Relaxed structures from a DFT study of As on Se's site in Ge4SeS3 (P-1)

They can include metastable forms and reference structures, such as a clean host or a free molecule. Learned potentials proposed many of the starting structures, and made any amorphous part.

A periodic cell (AsGe72S54Se17, charge -1), relaxed in r2SCAN+rVV10:
144
Lattice="6.8548 8.5378 -10.6638 6.9353 8.5062 10.6651 10.3842 -8.4173 -10.6642" pbc="T T T"
Ge 17.386 1.169 -19.981
As 17.736 0.878 -17.516
Ge 14.629 1.121 -17.424
Ge 16.566 1.793 -14.772
Ge 14.269 -0.918 -14.635
Ge 13.088 4.738 -14.631
Ge 18.866 4.769 -14.633
Se 13.227 2.215 -14.403
S 16.648 -0.591 -14.339
S 15.454 5.105 -14.334
S 21.237 5.141 -14.331
S 11.489 -3.415 -12.258
S 13.774 -0.6 -12.266
S 10.313 2.233 -12.258
S 16.101 2.246 -12.318
S 12.589 5.053 -12.259
S 18.367 5.081 -12.265
Ge 11.384 -0.993 -11.973
Ge 15.98 4.642 -11.984
Ge 10.202 4.653 -11.966
Ge 13.747 1.822 -11.928
Ge 12.533 7.467 -11.905
Ge 18.301 7.496 -11.913
Ge 12.828 -4.502 -9.361
Ge 9.335 -1.69 -9.407
Ge 15.09 -1.648 -9.428
Ge 11.648 1.148 -9.374
Ge 17.417 1.169 -9.373
Ge 8.141 3.99 -9.407
Ge 13.901 4.003 -9.433
Ge 19.676 4.027 -9.429
Ge 10.434 6.815 -9.355
Ge 16.225 6.82 -9.375
Ge 21.999 6.844 -9.368
S 10.45 -4.91 -9.111
S 12.716 -2.069 -9.092
S 9.264 0.732 -9.088
S 15.033 0.768 -9.086
S 11.528 3.569 -9.084
S 17.302 3.586 -9.088
S 8.061 6.394 -9.056
S 13.838 6.416 -9.083
S 19.602 6.437 -9.09
S 10.343 9.227 -9.055
S 16.133 9.24 -9.087
S 21.893 9.257 -9.119
S 7.626 -5.011 -7.01
S 6.404 0.679 -7.011
S 12.164 0.727 -7.014
S 5.168 6.345 -7.01
S 10.971 6.377 -6.998
S 16.742 6.397 -7.015
Se 9.808 -2.084 -6.933
Se 8.617 3.566 -6.926
Se 14.387 3.608 -6.941
Se 13.222 9.258 -6.933
Se 18.998 9.272 -6.935
Ge 10.002 -4.66 -6.747
Ge 6.542 -1.72 -6.713
Ge 12.303 -1.679 -6.721
Ge 8.783 1.042 -6.718
Ge 14.532 1.084 -6.716
Ge 5.345 3.961 -6.717
Ge 11.117 3.977 -6.712
Ge 16.89 4 -6.718
Ge 13.342 6.735 -6.711
Ge 7.535 6.801 -6.668
Ge 19.119 6.754 -6.717
Ge 9.833 9.641 -6.671
Ge 15.727 9.633 -6.72
Ge 8.458 -1.036 -3.962
Ge 14.243 -0.995 -3.962
Ge 5.055 1.856 -3.956
Ge 10.819 1.886 -3.964
Ge 16.601 1.918 -3.97
Ge 7.283 4.619 -3.977
Ge 13.056 4.652 -3.967
Ge 18.833 4.668 -3.956
Ge 9.645 7.538 -3.984
Ge 15.418 7.575 -3.965
Ge 11.879 10.309 -3.982
Ge 17.659 10.334 -3.965
Ge 14.24 13.222 -3.954
Se 5.193 -0.672 -3.731
Se 10.966 -0.643 -3.739
S 7.427 2.208 -3.663
S 13.191 2.25 -3.67
Se 4.019 4.971 -3.733
Se 9.791 5.009 -3.741
Se 15.564 5.047 -3.74
S 12.017 7.906 -3.678
S 17.791 7.931 -3.667
Se 8.656 10.659 -3.733
Se 14.396 10.695 -3.737
S 16.612 13.587 -3.661
S 18.968 2.272 -3.644
S 2.28 -0.654 -1.574
S 8.053 -0.631 -1.59
S 13.821 -0.596 -1.595
S 4.565 2.165 -1.586
S 10.33 2.2 -1.596
S 16.099 2.234 -1.61
S 6.883 5.023 -1.59
S 12.646 5.06 -1.599
S 9.157 7.851 -1.602
S 14.921 7.886 -1.598
S 11.477 10.704 -1.591
S 13.751 13.531 -1.586
Ge 2.166 1.764 -1.263
Ge 7.939 1.791 -1.305
Ge 13.719 1.829 -1.308
Ge 10.271 4.617 -1.253
Ge 6.772 7.447 -1.308
Ge 12.532 7.484 -1.319
Ge 14.871 10.306 -1.25
Ge 11.367 13.125 -1.303
Ge 4.511 4.578 -1.242
Ge 16.047 4.643 -1.249
Ge 9.102 10.265 -1.238
Ge 13.697 15.959 -1.206
Ge 10.481 6.787 1.244
Ge 5.857 1.103 1.252
Ge 11.667 1.122 1.256
Ge 8.207 3.926 1.3
Ge 14.014 3.937 1.308
Ge 12.816 9.617 1.298
S 5.821 3.527 1.589
S 11.621 3.544 1.593
S 8.105 6.352 1.586
S 13.891 6.362 1.591
S 10.426 9.205 1.585
S 12.698 12.035 1.585
S 2.94 3.521 3.661
S 8.739 3.504 3.655
Se 5.189 6.377 3.727
Se 10.966 6.392 3.728
S 7.556 9.162 3.655
Se 9.775 12.042 3.723
Ge 5.303 3.843 3.954
Ge 11.11 3.86 3.955
Ge 7.693 6.762 3.954
Ge 9.928 9.52 3.953
Ge 9.618 7.451 6.719
Se 6.362 7.812 6.946

A periodic cell (AsGe72S54Se17, charge +1), relaxed in r2SCAN+rVV10:
144
Lattice="6.8548 8.5378 -10.6638 6.9353 8.5062 10.6651 10.3842 -8.4173 -10.6642" pbc="T T T"
Ge 14.568 1.194 -17.443
Ge 14.222 -0.922 -14.64
Ge 16.35 1.869 -14.606
Ge 13.064 4.74 -14.627
Ge 18.82 4.885 -14.623
Se 14.371 -3.442 -14.399
S 16.602 -0.527 -14.367
Se 13.217 2.208 -14.405
Se 18.89 2.314 -14.387
S 15.44 5.09 -14.331
S 21.199 5.156 -14.307
S 11.455 -3.427 -12.263
S 13.747 -0.599 -12.266
S 10.311 2.217 -12.253
S 12.569 5.053 -12.258
S 18.333 5.087 -12.257
S 16.063 2.267 -12.242
Ge 11.355 -1.005 -11.974
Ge 10.187 4.64 -11.966
Ge 15.936 4.697 -11.967
Ge 13.68 1.815 -11.907
Ge 12.498 7.472 -11.918
Ge 18.277 7.509 -11.902
Ge 10.335 -7.207 -9.738
Ge 9.297 -1.713 -9.414
Ge 15.066 -1.632 -9.426
Ge 11.633 1.125 -9.362
Ge 17.392 1.19 -9.361
Ge 8.155 3.822 -9.409
Ge 13.88 4.018 -9.422
Ge 19.67 4.039 -9.409
Ge 22.011 6.86 -9.378
Ge 12.797 -4.514 -9.311
Ge 10.413 6.746 -9.346
Ge 16.21 6.831 -9.349
S 10.368 -4.848 -9.166
S 12.694 -2.092 -9.076
S 9.247 0.693 -9.061
S 15.006 0.785 -9.081
S 11.507 3.554 -9.073
S 17.289 3.608 -9.078
S 8.096 6.21 -9.119
S 13.826 6.44 -9.064
S 19.624 6.451 -9.083
S 16.077 9.25 -9.057
S 21.846 9.298 -9.132
S 9.887 9.062 -8.873
As 7.946 9.14 -7.471
S 7.52 -4.955 -7.029
S 6.363 0.676 -6.986
S 12.133 0.716 -7.005
S 10.953 6.324 -6.993
S 5.263 6.401 -7.038
S 16.759 6.412 -6.997
S 13.288 -4.779 -6.877
Se 9.788 -2.143 -6.919
Se 15.557 -1.99 -6.932
Se 8.612 3.508 -6.917
Se 14.367 3.627 -6.938
Se 20.166 3.663 -6.936
Se 13.112 9.268 -6.87
Se 18.998 9.292 -6.925
Ge 9.905 -4.671 -6.803
Ge 7.688 6.671 -6.783
Ge 6.496 -1.723 -6.701
Ge 12.293 -1.692 -6.697
Ge 8.746 0.996 -6.693
Ge 14.502 1.096 -6.708
Ge 11.121 3.927 -6.698
Ge 5.363 3.986 -6.719
Ge 16.881 4.01 -6.71
Ge 13.318 6.72 -6.702
Ge 19.136 6.76 -6.711
Ge 15.643 9.667 -6.696
Ge 9.768 9.954 -5.91
Ge 8.441 -1.041 -3.97
Ge 14.216 -0.977 -3.953
Ge 10.764 1.897 -3.951
Ge 16.559 1.915 -3.991
Ge 7.237 4.628 -3.957
Ge 13.017 4.655 -3.962
Ge 18.791 4.691 -3.968
Ge 15.395 7.567 -3.967
Ge 17.637 10.317 -3.959
Ge 14.225 13.229 -3.953
Ge 5.01 1.856 -3.946
Ge 9.649 7.536 -3.933
Ge 11.902 10.312 -3.882
Se 5.171 -0.67 -3.743
Se 10.942 -0.627 -3.73
Se 16.723 -0.603 -3.733
S 13.134 2.257 -3.662
S 18.92 2.281 -3.702
Se 9.755 5.022 -3.734
Se 15.529 5.04 -3.746
S 17.77 7.92 -3.668
Se 14.392 10.693 -3.726
S 16.594 13.584 -3.656
S 7.376 2.226 -3.626
S 12.011 7.912 -3.637
S 2.254 -0.639 -1.598
S 8.03 -0.637 -1.603
S 13.798 -0.58 -1.587
S 4.5 2.172 -1.571
S 10.262 2.209 -1.573
S 16.036 2.259 -1.613
S 6.827 5.044 -1.588
S 12.606 5.054 -1.587
S 9.133 7.853 -1.583
S 14.914 7.866 -1.591
S 13.726 13.53 -1.587
S 11.46 10.71 -1.535
Ge 2.11 1.778 -1.348
Ge 7.885 1.772 -1.281
Ge 13.65 1.837 -1.304
Ge 16.003 4.68 -1.258
Ge 6.716 7.467 -1.33
Ge 12.531 7.472 -1.273
Ge 11.342 13.155 -1.276
Ge 13.679 15.952 -1.253
Ge 4.452 4.593 -1.247
Ge 10.227 4.627 -1.24
Ge 9.122 10.233 -1.173
Ge 14.876 10.278 -1.226
Ge 11.595 1.158 1.244
Ge 10.448 6.783 1.248
Ge 8.152 3.93 1.315
Ge 13.918 3.978 1.282
Ge 12.79 9.597 1.321
Ge 5.551 1.166 1.424
S 5.722 3.537 1.645
S 11.529 3.568 1.59
S 8.068 6.356 1.58
S 13.846 6.387 1.589
S 10.396 9.208 1.585
S 12.697 12.016 1.589
S 7.534 9.186 3.65
S 8.667 3.529 3.667
Se 10.922 6.406 3.737
Ge 7.68 6.786 3.948
Ge 5.281 3.925 4.034
Ge 11.049 3.88 3.964
Ge 9.908 9.547 3.953
Ge 9.603 7.448 6.7

A periodic cell (AsGe72S54Se17, charge -1), relaxed in r2SCAN+rVV10:
144
Lattice="6.8548 8.5378 -10.6638 6.9353 8.5062 10.6651 10.3842 -8.4173 -10.6642" pbc="T T T"
Ge 17.369 1.178 -19.945
As 17.769 0.853 -17.482
Ge 14.605 1.135 -17.437
Ge 16.651 1.72 -14.983
Ge 14.28 -0.927 -14.641
Ge 13.091 4.732 -14.633
Ge 18.868 4.763 -14.632
Se 13.229 2.215 -14.394
S 15.448 5.105 -14.325
S 21.236 5.142 -14.324
S 13.8 -0.597 -12.278
S 16.103 2.255 -12.349
S 12.596 5.057 -12.262
S 18.377 5.069 -12.271
S 11.489 -3.41 -12.244
S 10.318 2.238 -12.245
Ge 11.411 -0.983 -11.972
Ge 15.983 4.617 -11.974
Ge 10.211 4.656 -11.959
Ge 13.787 1.837 -11.919
Ge 12.534 7.472 -11.9
Ge 18.303 7.485 -11.909
Ge 12.82 -4.515 -9.36
Ge 9.324 -1.69 -9.409
Ge 15.085 -1.653 -9.426
Ge 11.643 1.135 -9.372
Ge 17.396 1.172 -9.386
Ge 8.136 3.988 -9.406
Ge 13.9 3.997 -9.432
Ge 19.672 4.023 -9.426
Ge 16.22 6.81 -9.376
Ge 21.994 6.835 -9.364
Ge 10.43 6.803 -9.35
S 10.431 -4.909 -9.09
S 12.716 -2.085 -9.096
S 9.256 0.729 -9.066
S 15.017 0.765 -9.069
S 11.531 3.556 -9.088
S 17.3 3.586 -9.091
S 13.833 6.415 -9.065
S 19.599 6.437 -9.073
S 10.338 9.213 -9.054
S 16.13 9.232 -9.098
S 21.893 9.255 -9.121
S 8.056 6.396 -9.028
S 7.6 -4.996 -7.02
S 6.399 0.685 -7.01
S 12.166 0.725 -7.009
S 5.167 6.345 -7.009
S 10.975 6.375 -6.997
S 16.744 6.397 -7.014
Se 9.808 -2.086 -6.932
Se 8.622 3.563 -6.931
Se 14.39 3.611 -6.936
Se 13.225 9.264 -6.92
Se 18.997 9.283 -6.928
Ge 9.967 -4.633 -6.74
Ge 6.541 -1.718 -6.72
Ge 12.311 -1.681 -6.727
Ge 8.773 1.045 -6.701
Ge 14.531 1.088 -6.701
Ge 5.349 3.957 -6.724
Ge 11.126 3.97 -6.719
Ge 16.896 3.996 -6.721
Ge 13.343 6.739 -6.698
Ge 19.113 6.762 -6.706
Ge 9.873 9.638 -6.668
Ge 15.736 9.633 -6.727
Ge 7.535 6.77 -6.644
Ge 5.063 1.847 -3.957
Ge 10.826 1.874 -3.962
Ge 16.605 1.908 -3.97
Ge 7.274 4.617 -3.955
Ge 9.655 7.531 -3.983
Ge 15.436 7.567 -3.964
Ge 11.878 10.31 -3.962
Ge 17.667 10.341 -3.951
Ge 14.25 13.21 -3.956
Ge 8.444 -1.04 -3.94
Ge 14.231 -0.995 -3.945
Ge 13.048 4.655 -3.95
Ge 18.825 4.673 -3.941
Se 5.188 -0.678 -3.726
Se 10.957 -0.652 -3.727
S 7.429 2.204 -3.653
S 13.194 2.25 -3.66
Se 4.013 4.964 -3.731
Se 9.784 5.007 -3.734
Se 15.56 5.039 -3.734
S 6.279 7.784 -3.7
S 12.021 7.902 -3.666
S 17.804 7.932 -3.659
Se 8.69 10.657 -3.746
Se 14.395 10.689 -3.726
S 16.617 13.585 -3.653
S 18.968 2.275 -3.642
S 2.281 -0.65 -1.563
S 8.049 -0.622 -1.571
S 13.819 -0.59 -1.581
S 4.566 2.168 -1.593
S 10.335 2.2 -1.6
S 16.105 2.236 -1.614
S 6.876 5.035 -1.574
S 12.644 5.066 -1.582
S 9.159 7.856 -1.611
S 14.937 7.889 -1.602
S 11.473 10.716 -1.578
S 13.758 13.539 -1.595
Ge 2.172 1.768 -1.272
Ge 7.943 1.796 -1.297
Ge 13.723 1.834 -1.303
Ge 10.272 4.618 -1.251
Ge 6.77 7.466 -1.327
Ge 12.548 7.49 -1.312
Ge 11.373 13.132 -1.3
Ge 4.511 4.586 -1.241
Ge 16.051 4.65 -1.246
Ge 9.095 10.271 -1.249
Ge 14.881 10.312 -1.243
Ge 13.7 15.963 -1.211
Ge 10.473 6.786 1.243
Ge 5.849 1.099 1.261
Ge 11.651 1.123 1.255
Ge 8.197 3.923 1.302
Ge 13.987 3.943 1.299
Ge 12.804 9.611 1.299
S 5.811 3.523 1.606
S 11.6 3.545 1.602
S 8.103 6.347 1.578
S 13.886 6.363 1.581
S 10.414 9.203 1.597
S 12.697 12.029 1.579
S 7.553 9.165 3.645
S 2.941 3.52 3.66
S 8.732 3.506 3.655
Se 5.189 6.381 3.728
Se 10.965 6.401 3.728
Se 9.777 12.052 3.726
Ge 7.696 6.764 3.943
Ge 5.301 3.852 3.967
Ge 11.097 3.873 3.964
Ge 9.916 9.53 3.96
Ge 9.612 7.45 6.733
Se 6.353 7.803 6.95

A periodic cell (AsGe32S24Se7, charge +1), relaxed in r2SCAN+rVV10:
64
Lattice="2.3529 -11.3034 -0.0003 -11.5463 -0.0593 -0.0006 -3.515 2.8268 -10.6645" pbc="T T T"
Ge -12.496 -7.309 -9.739
Ge -6.844 -7.397 -9.452
Ge -10.313 -4.53 -9.454
Ge -13.756 -1.861 -9.428
Ge -7.976 -1.738 -9.402
Ge -11.463 0.975 -9.403
Ge -4.502 -4.702 -9.316
S -9.234 -7.863 -9.194
Ge -5.531 0.936 -9.248
S -12.695 -4.98 -9.147
S -6.936 -4.989 -9.102
S -4.59 -2.286 -9.091
S -10.37 -2.146 -9.091
S -13.842 0.567 -9.087
S -7.977 0.679 -9.042
S -2.959 -7.947 -8.57
As -1.048 -7.865 -7.067
S -9.833 -5.042 -7.087
Ge -10.009 -7.404 -7.006
S -10.932 0.627 -7.04
Se -6.533 -7.768 -6.932
S -4.015 -4.974 -6.919
Se -7.505 -2.168 -6.922
Se -1.737 -2.145 -6.933
S -5.088 0.458 -6.943
Ge -7.445 -4.693 -6.732
Ge -1.596 -4.699 -6.712
Ge -4.959 -1.928 -6.7
Ge -10.783 -1.773 -6.716
Ge -8.579 1.013 -6.703
Ge -2.772 1.004 -6.725
Ge -4.165 -7.249 -6.138
Ge -9.9 -9.541 -3.983
Ge -7.749 -6.761 -3.974
Ge -11.103 -3.872 -3.986
Ge -5.301 -3.827 -3.962
Ge -8.853 -1.103 -3.993
Ge -4.117 -9.546 -3.942
Ge -1.92 -6.741 -3.933
Ge -3.069 -1.096 -3.947
Se -10.961 -6.413 -3.8
Se -12.104 -0.757 -3.761
S -7.524 -9.169 -3.691
S -1.742 -9.153 -3.686
Se -5.225 -6.365 -3.716
S -8.724 -3.507 -3.694
Se -6.336 -0.746 -3.737
S -2.927 -3.499 -3.634
S -4.561 -9.188 -1.57
S 1.152 -9.127 -1.586
S -8.114 -6.314 -1.622
S -2.267 -6.336 -1.554
S -5.792 -3.508 -1.603
S -0.006 -3.488 -1.609
S -9.244 -0.672 -1.618
S -3.453 -0.653 -1.57
Ge -6.982 -9.563 -1.358
Ge -1.249 -9.543 -1.345
Ge -10.491 -6.751 -1.287
Ge -8.196 -3.885 -1.336
Ge -2.392 -3.893 -1.281
Ge -11.616 -1.128 -1.279
Ge -4.606 -6.787 -1.16
Ge -5.832 -1.097 -1.236

A periodic cell (AsGe32S24Se7, charge +2, net moment 1 μB), relaxed in HSE06:
64
Lattice="2.3529 -11.3034 -0.0003 -11.5463 -0.0593 -0.0006 -3.515 2.8268 -10.6645" pbc="T T T"
Ge -1.264 -7.267 -9.738
Ge -4.597 -4.589 -9.354
Ge -2.199 -1.92 -9.39
Ge -7.977 -1.772 -9.409
Ge -11.405 0.892 -9.384
Ge -5.649 1.063 -9.37
Ge -7.077 -7.36 -9.295
Ge -10.266 -4.676 -9.282
S -12.746 -5 -9.185
S -13.739 0.396 -9.154
S -3.486 -7.814 -9.062
S -10.356 -2.267 -9.076
S -4.594 -2.189 -9.074
S -8.031 0.648 -9.075
S -9.558 -8.059 -8.996
S -7.005 -4.976 -9.012
As -11.389 -7.967 -7.592
S -4.988 0.727 -7.061
S -4.06 -4.975 -7.017
S -10.911 0.558 -7.035
Se -6.409 -7.794 -6.905
Se -1.707 -2.232 -6.908
Se -7.463 -2.075 -6.918
S -9.747 -4.878 -6.828
Ge -1.669 -4.743 -6.791
Ge -2.563 0.94 -6.847
Ge -3.916 -7.352 -6.699
Ge -10.73 -1.836 -6.701
Ge -4.937 -1.68 -6.717
Ge -8.546 0.963 -6.733
Ge -7.356 -4.577 -6.621
Ge -9.835 -7.003 -5.796
Ge -4.163 -9.54 -3.968
Ge -11.092 -3.761 -3.978
Ge -5.336 -3.827 -3.967
Ge -8.814 -1.132 -4.008
Ge -3.096 -1.081 -3.994
Ge -9.893 -9.579 -3.933
Ge -7.657 -6.864 -3.902
Ge -2.111 -6.729 -3.909
Se -5.2 -6.391 -3.758
Se -12.111 -0.762 -3.77
Se -6.314 -0.747 -3.762
Se -11.106 -6.331 -3.706
S -8.711 -3.53 -3.659
S -2.964 -3.485 -3.671
S -7.548 -9.211 -3.622
S -1.811 -9.1 -3.648
S -4.641 -9.192 -1.584
S 1.104 -9.149 -1.577
S -8.082 -6.379 -1.612
S -2.374 -6.293 -1.565
S -5.794 -3.534 -1.607
S -0.032 -3.499 -1.621
S -9.217 -0.729 -1.633
S -3.465 -0.651 -1.631
Ge -6.986 -9.655 -1.267
Ge -1.314 -9.571 -1.304
Ge -8.175 -3.92 -1.315
Ge -2.448 -3.848 -1.318
Ge -11.578 -1.158 -1.288
Ge -5.837 -1.111 -1.265
Ge -4.736 -6.769 -1.231
Ge -10.392 -6.823 -1.125

A periodic cell (AsGe32S24Se7, net moment 1 μB), relaxed in HSE06:
64
Lattice="2.3529 -11.3034 -0.0003 -11.5463 -0.0593 -0.0006 -3.515 2.8268 -10.6645" pbc="T T T"
Ge -6.869 -7.436 -9.363
Ge -1.109 -7.369 -9.44
Ge -10.288 -4.614 -9.387
Ge -4.52 -4.618 -9.35
Ge -8.038 -1.775 -9.419
Ge -2.232 -1.732 -9.357
Ge -5.701 1.01 -9.379
Ge -11.479 1.037 -9.305
S -3.443 -7.863 -9.134
S -12.69 -5.026 -9.144
S -10.409 -2.201 -9.079
S -8.086 0.639 -9.074
S -9.224 -7.863 -8.979
S -6.901 -5.025 -9.029
S -4.605 -2.21 -9.042
S -13.853 0.617 -8.993
As -0.627 -7.739 -7.022
S -3.913 -5.075 -7.014
S -9.801 -4.974 -7.026
S -10.918 0.618 -6.984
S -5.214 0.642 -7.031
Se -6.275 -7.813 -6.908
Se -1.731 -2.171 -6.893
Se -7.538 -2.146 -6.927
Ge -3.731 -7.454 -6.787
Ge -1.55 -4.73 -6.785
Ge -7.439 -4.664 -6.679
Ge -10.779 -1.787 -6.705
Ge -5.035 -1.74 -6.694
Ge -8.541 0.972 -6.703
Ge -9.705 -7.363 -6.616
Ge -2.859 1.065 -6.638
Ge -9.944 -9.529 -3.981
Ge -4.181 -9.507 -3.977
Ge -8.862 -1.125 -3.965
Ge -3.091 -1.105 -3.961
Ge -7.72 -6.752 -3.93
Ge -1.962 -6.713 -3.94
Ge -11.1 -3.856 -3.948
Ge -5.311 -3.855 -3.942
Se -10.98 -6.393 -3.756
S -1.814 -9.119 -3.673
Se -5.194 -6.379 -3.727
Se -12.137 -0.745 -3.714
Se -6.36 -0.723 -3.728
S -7.589 -9.147 -3.616
S -8.728 -3.516 -3.638
S -2.941 -3.504 -3.629
S -4.662 -9.167 -1.614
S 1.089 -9.117 -1.631
S -8.118 -6.335 -1.568
S -2.318 -6.311 -1.578
S -5.8 -3.524 -1.587
S -0.024 -3.483 -1.579
S -9.261 -0.683 -1.597
S -3.493 -0.645 -1.596
Ge -7.035 -9.59 -1.285
Ge -1.28 -9.534 -1.323
Ge -4.698 -6.752 -1.253
Ge 1.048 -6.71 -1.265
Ge -8.195 -3.914 -1.281
Ge -2.413 -3.889 -1.287
Ge -11.617 -1.119 -1.235
Ge -5.851 -1.104 -1.235

A periodic cell (AsGe32S24Se7, charge +2, net moment 1 μB), relaxed in DD-RSH-CAM:
64
Lattice="2.3529 -11.3034 -0.0003 -11.5463 -0.0593 -0.0006 -3.515 2.8268 -10.6645" pbc="T T T"
Ge -1.264 -7.268 -9.756
Ge -4.597 -4.591 -9.36
Ge -2.198 -1.92 -9.395
Ge -7.98 -1.771 -9.419
Ge -11.403 0.891 -9.39
Ge -5.647 1.061 -9.375
Ge -7.078 -7.359 -9.308
Ge -10.266 -4.678 -9.288
S -12.748 -4.998 -9.191
S -13.739 0.397 -9.157
S -3.486 -7.816 -9.063
S -10.359 -2.266 -9.079
S -4.595 -2.189 -9.076
S -8.032 0.651 -9.08
S -9.556 -8.057 -9.005
S -7.006 -4.974 -9.017
As -11.398 -7.962 -7.601
S -4.987 0.727 -7.059
S -4.06 -4.977 -7.017
S -10.912 0.558 -7.035
Se -6.412 -7.792 -6.908
Se -1.708 -2.231 -6.905
Se -7.465 -2.073 -6.921
S -9.746 -4.881 -6.828
Ge -1.667 -4.749 -6.791
Ge -2.563 0.942 -6.845
Ge -3.913 -7.354 -6.694
Ge -10.727 -1.838 -6.697
Ge -4.935 -1.681 -6.712
Ge -8.546 0.963 -6.731
Ge -7.357 -4.58 -6.618
Ge -9.836 -7.011 -5.795
Ge -4.164 -9.539 -3.972
Ge -11.094 -3.762 -3.979
Ge -5.337 -3.828 -3.971
Ge -8.816 -1.131 -4.014
Ge -3.098 -1.079 -4
Ge -9.897 -9.577 -3.938
Ge -7.656 -6.858 -3.902
Ge -2.112 -6.723 -3.908
Se -5.191 -6.395 -3.756
Se -12.108 -0.765 -3.77
Se -6.311 -0.749 -3.762
Se -11.104 -6.333 -3.699
S -8.712 -3.529 -3.659
S -2.965 -3.484 -3.671
S -7.55 -9.209 -3.621
S -1.813 -9.097 -3.647
S -4.641 -9.193 -1.579
S 1.1 -9.147 -1.575
S -8.078 -6.377 -1.604
S -2.371 -6.291 -1.557
S -5.792 -3.537 -1.603
S -0.031 -3.502 -1.614
S -9.216 -0.729 -1.631
S -3.461 -0.651 -1.629
Ge -6.988 -9.655 -1.262
Ge -1.316 -9.57 -1.297
Ge -8.176 -3.919 -1.308
Ge -2.45 -3.845 -1.311
Ge -11.577 -1.16 -1.281
Ge -5.834 -1.113 -1.256
Ge -4.734 -6.767 -1.22
Ge -10.391 -6.819 -1.108

A periodic cell (AsGe32S24Se7, net moment 1 μB), relaxed in DD-RSH-CAM:
64
Lattice="2.3529 -11.3034 -0.0003 -11.5463 -0.0593 -0.0006 -3.515 2.8268 -10.6645" pbc="T T T"
Ge -1.104 -7.374 -9.45
Ge -6.869 -7.435 -9.373
Ge -10.289 -4.617 -9.393
Ge -4.517 -4.62 -9.355
Ge -8.04 -1.775 -9.428
Ge -2.233 -1.733 -9.366
Ge -5.699 1.01 -9.386
Ge -11.478 1.036 -9.31
S -3.444 -7.864 -9.134
S -12.691 -5.027 -9.147
S -10.412 -2.201 -9.082
S -8.087 0.64 -9.078
S -9.223 -7.863 -8.983
S -6.902 -5.023 -9.035
S -4.608 -2.211 -9.046
S -13.853 0.617 -8.998
As -0.635 -7.731 -7.017
S -3.91 -5.077 -7.012
S -9.801 -4.975 -7.027
S -10.917 0.617 -6.984
S -5.215 0.64 -7.032
Se -6.277 -7.811 -6.912
Se -1.734 -2.167 -6.894
Se -7.54 -2.145 -6.928
Ge -3.727 -7.458 -6.779
Ge -1.546 -4.73 -6.779
Ge -7.438 -4.666 -6.676
Ge -10.778 -1.789 -6.701
Ge -5.033 -1.743 -6.689
Ge -8.539 0.972 -6.701
Ge -9.706 -7.365 -6.613
Ge -2.858 1.068 -6.638
Ge -9.947 -9.527 -3.986
Ge -4.183 -9.505 -3.982
Ge -8.865 -1.123 -3.97
Ge -3.094 -1.102 -3.968
Ge -7.724 -6.749 -3.935
Ge -1.964 -6.711 -3.946
Ge -11.102 -3.854 -3.95
Ge -5.312 -3.854 -3.944
Se -10.977 -6.396 -3.756
S -1.815 -9.118 -3.672
Se -5.194 -6.381 -3.726
Se -12.136 -0.745 -3.712
Se -6.358 -0.724 -3.727
S -7.592 -9.144 -3.614
S -8.728 -3.516 -3.638
S -2.942 -3.502 -3.629
S -4.661 -9.169 -1.611
S 1.089 -9.119 -1.629
S -8.116 -6.336 -1.565
S -2.314 -6.312 -1.575
S -5.799 -3.525 -1.582
S -0.022 -3.485 -1.573
S -9.258 -0.683 -1.593
S -3.489 -0.645 -1.593
Ge -7.036 -9.588 -1.279
Ge -1.281 -9.533 -1.317
Ge 1.049 -6.71 -1.256
Ge -8.196 -3.913 -1.274
Ge -2.414 -3.888 -1.282
Ge -4.696 -6.752 -1.244
Ge -11.615 -1.119 -1.225
Ge -5.848 -1.104 -1.225

A periodic cell (AsGe32S24Se7, charge +3), relaxed in DD-RSH-CAM:
64
Lattice="2.3529 -11.3034 -0.0003 -11.5463 -0.0593 -0.0006 -3.515 2.8268 -10.6645" pbc="T T T"
Ge -1.285 -7.233 -9.813
Ge -4.612 -4.563 -9.374
Ge -2.211 -1.903 -9.404
Ge -7.962 -1.791 -9.411
Ge -11.347 0.837 -9.396
Ge -5.625 1.052 -9.385
Ge -7.005 -7.342 -9.349
Ge -10.256 -4.713 -9.254
S -12.748 -4.989 -9.205
S -13.706 0.409 -9.168
S -9.465 -8.085 -9.071
S -3.466 -7.814 -9.086
S -10.34 -2.307 -9.065
S -4.601 -2.166 -9.075
S -8.014 0.637 -9.094
S -7.008 -4.96 -9.011
As -11.242 -7.954 -7.647
S -4.946 0.756 -7.07
S -4.065 -4.964 -7.035
S -10.887 0.553 -7.035
Se -6.399 -7.804 -6.938
Se -1.72 -2.226 -6.921
Se -7.455 -2.079 -6.911
Ge -2.515 0.955 -6.859
S -9.694 -4.884 -6.773
Ge -1.685 -4.742 -6.787
Ge -8.511 0.954 -6.751
Ge -3.908 -7.339 -6.706
Ge -10.731 -1.84 -6.693
Ge -4.92 -1.657 -6.711
Ge -7.302 -4.58 -6.608
Ge -9.88 -6.933 -5.684
Ge -4.152 -9.55 -3.988
Ge -5.392 -3.797 -3.98
Ge -11.127 -3.711 -3.967
Ge -8.807 -1.125 -4.034
Ge -3.118 -1.072 -3.995
Ge -9.897 -9.605 -3.892
Ge -7.691 -6.964 -3.917
Ge -2.159 -6.747 -3.913
Se -5.29 -6.386 -3.785
Se -6.301 -0.751 -3.758
Se -11.172 -6.288 -3.661
S -8.737 -3.522 -3.667
S -3.009 -3.486 -3.691
Se -12.114 -0.775 -3.736
S -7.548 -9.26 -3.583
S -1.805 -9.104 -3.626
S -8.142 -6.353 -1.696
S -4.637 -9.198 -1.583
S -2.449 -6.282 -1.573
S -5.811 -3.545 -1.608
S -0.057 -3.502 -1.6
S -9.19 -0.755 -1.629
S -3.465 -0.657 -1.619
S 1.1 -9.147 -1.516
Ge -1.335 -9.586 -1.265
Ge -8.197 -3.891 -1.33
Ge -2.505 -3.829 -1.328
Ge -6.94 -9.704 -1.202
Ge -4.799 -6.77 -1.224
Ge -11.546 -1.174 -1.248
Ge -5.838 -1.121 -1.248
Ge -10.421 -6.792 -1.069
